scattering in proportion to the density of states in r2SCAN with spin-orbit coupling predicts that ZrAuIn [F-43m] (temperature: 300, doping: 20) has a thermopower at room temperature for electron doping of 10²⁰ cm⁻³ in the DOS scattering model of -94 uV/K and a Seebeck coefficient α at room temperature for 10²⁰ cm⁻³ hole doping with relaxation time τ ∝ 1/DOS of 181 uV/K.